* GaGeSe (R-3m): an optimally tuned hybrid (PBE-based) tuned short-range Fock exchange fraction α 26.4 %, spread of the Wannier function used for tuning 2.36 Å²